| Compound | Space group | System | Functional | Result |
|---|---|---|---|---|
| TiNiAs | Pnma | (100) surface, 12.3 Å film | SevenNet-l3i5 (machine-learned potential) | surface energy 1.5 J/m2 |
| GaAuCa2 | Amm2 | (010)-oriented surface, 4.1 Å thin film | HSE06 | calculated band gap 0.0 eV |
| ZnHg2STe2 | P3m1 | - | PBEsol | formation energy -0.3 eV/atom |
| MgBa2O3 | C2/c | (001)-oriented surface, 12.5 Å thin film | PBEsol | calculated smallest direct gap 2.779 eV |